Formula & Symmetry & Theory & Random phase approximation (RPA) energy difference, rocksalt (RS) minus this structure [meV/atom] \\
\hline
zinc-blende AlAs & F-43m & the RPA on a second structure type (on r²SCAN's orbitals) & 355 \\
zinc-blende gallium bismuthide & - & the RPA on a second structure type (on r²SCAN's orbitals) & 120 \\